First-principles data

When a Si dangling bond (backed by three Si, a centre of the Pb family) near the interface of Si(001)/SiO2 interface, model 3 (Si side of interface 1, d = 0.9 Å) is calculated with HSE06 (remark: one site in one model; this method missed its lab check), the isotropic HFCC (29Si) of the atom with the largest spin population, charge state 0 is -283.9 MHz.